Calculated properties

Compound  Symmetry  Case  Method  Result
ZrV₂Ga₄  I4/mmm  (101) facet, d_slab = 12.0 Å  OFR2  density of states within about 0.2 eV of the Fermi level 0.644 states/eV per atom
TiAu₂  I4/mmm  -  HISS  density of states within about 0.2 eV of the Fermi level 0.236 states/eV per atom; spin polarisation near the Fermi level 1.11 %; largest spin moment on one atom 0.941 μB
CoNi2  Immm  (001) surface, 11.0 Å film  DFT-PBEsol  density of states within about 0.2 eV of the Fermi level 1.126 states/eV per atom; spin polarisation near the Fermi level -67.79 %; largest spin moment on one atom 1.770 μB
Co4CuAl5  P4/mmm  (110) surface, 8.0 Å film  DFT-PBEsol  density of states within about 0.2 eV of the Fermi level 0.664 states/eV per atom